Calculated properties

We ran r2SCAN+rVV10 on LaReO4(CO3) (P21) and found that its B_0 is 57 GPa.